First-principles data

Task: estimate the r2SCAN+U, with Eu²⁺ and U = 5 eV result for K$_2$Eu$_2$OTe$_2$ (I4/mmm).
Answer: electronic band gap from Hubbard-corrected r2SCAN with 4f states included 1.41 eV

Task: estimate the r2SCAN result for Ba$_2$MnO$_2$(CO$_3$) (Pc).
Answer: density 5.24 g/cc, energy above the convex hull of competing phases 82 meV per atom and cohesive energy per atom 5.62 eV/atom

Q: What does r2SCAN give for ThNi$_4$Be$_5$Si$_4$ (I4/mcm)?
A: The volume per atom is 11.5 A^3/atom.

Task: estimate the r2SCAN+rVV10 result for K2Cu2ThS4 (C2/m).
Answer: density 4.60 g/cc, energy above the convex hull of competing phases 0 meV per atom and cohesive energy per atom 4.62 eV/atom

Task: estimate the r2SCANh result for Li$_3$TaS$_4$ (I$\bar{4}$2m).
Answer: volume per atom 21.7 A^3/atom

Task: estimate the PBE0 result for manganese monochloride (R$\bar{3}$m).
Answer: heat of formation -1.08 eV/atom

Q: What does PBE give for Ca2ReGeC (Pnma)?
A: The net spin moment is 0.00 μ_B/atom.

Experiment gives NaBO2 (R-3c) a formation enthalpy of -977 kJ/mol (298 K).
Q: What does r2SCAN give for sodium metaborate (P2$_1$/c)?
A: The heat of formation is -2.40 eV/atom.

Experimentally, PbS (NaCl type, Fm-3m) has a cohesive energy of 135.9 kcal/mol. Experimentally, PbS (galena, Fm-3m) has a density of 7.58 g/cm³ (298 K, approximate).
Task: estimate the PBE result for PbS (I41/a).
Answer: density 4.30 g/cc, energy above the convex hull of competing phases 132 meV per atom and cohesive energy per atom 3.42 eV/atom

Q: What does HSE06 give for KNaLaNbO$_5$ (P4/nmm)?
A: The calculated lowest direct bandgap is 5.12 eV.

Q: What does r2SCAN+rVV10 give for RbAlGe$_2$O$_6$ (Cmcm)?
A: The density is 4.17 g/cc, the energy above the convex hull of competing phases is 40 meV per atom and the cohesive energy per atom is 5.26 eV/atom.

Task: estimate the HSE06 result for calcium borohydride (P$\bar{4}$n2).
Answer: calculated energy band gap 7.20 eV

Q: What does r2SCANh give for BCN (Cmc2$_1$)?
A: The heat of formation is -0.76 eV/atom.

Task: estimate the r2SCANh result for MgCd$_2$WO$_6$ (R3).
Answer: heat of formation -2.06 eV/atom

Task: estimate the the learned potential PET-MAD, at its own relaxed structure and not DFT's result for Na$_8$Pd$_3$O$_7$ (P$\bar{6}$).
Answer: MLIP-relaxed volume 13.15 A^3/atom, formation energy E$_f$ from a purely MLIP-based relaxation -1.160 eV/atom and ΔE$_{hull}$ from MLFF-only structural relaxation 109 meV per atom

Task: estimate the r2SCAN+rVV10 result for MnGeTe$_3$ (R$\bar{3}$).
Answer: net spin moment 0.80 μ_B/atom

Q: What does PBE give for KYF4 (I41/amd)?
A: The heat of formation is -3.67 eV/atom.

Experiment gives MnNiSb (F-43m) an ordered moment of 3.85 μB (half-Heusler, for Mn, spin moment only, XMCD sum rules) and a saturation magnetisation of 0.842 T (C1_b half-Heusler).
Task: estimate the r2SCAN result for half-Heusler MnNiSb (F-43m).
Answer: max. atomic moment 3.88 μ_B, μ_0M_s 0.93 T, absolute DOS spin polarization at E$_F$ 56 % and lowest energy among non-FM spin configurations, referenced to FM 162.5 meV per magnetic atom

Task: estimate the r2SCANh result for vanadium tetrafluoride (P2$_1$/c).
Answer: calculated energy band gap 3.07 eV

Task: estimate the r2SCAN result for Li$_3$SrGa$_8$ (P6/mmm).
Answer: heat of formation -0.35 eV/atom

Task: estimate the HSE06 with spin-orbit coupling result for Sr$_2$BN$_2$I (R$\bar{3}$m).
Answer: HSE06 band gap including spin-orbit coupling 3.60 eV, VBM spin splitting (HSE06) 0.000 meV, HSE06 valence-band-edge Rashba constant 0.00 eV Å, spin splitting at the bottom of the conduction band with the HSE06 hybrid functional 0.000 meV, HSE06 Rashba coefficient α$_R$ at the CBM 0.00 eV Å and valley splitting energy at the top of the valence band with the HSE06 hybrid functional 0.000 meV

Q: What does r2SCAN+U give for Sr$_2$NiScO$_6$ (Fm$\bar{3}$m)?
A: The volume per atom is 11.9 A^3/atom.

Q: What does PBE give for Ta$_2$Ni$_2$BP (Pmn2$_1$) (non-spin-polarized)?
A: The volume per atom is 12.1 A^3/atom.

Task: estimate the PBE result for Ta$_5$Co$_3$B (P6$_3$/mcm).
Answer: density 14.13 g/cc, energy above the convex hull of competing phases 111 meV per atom, cohesive energy per atom 7.16 eV/atom and Fermi-level density of states 1.11 per eV per atom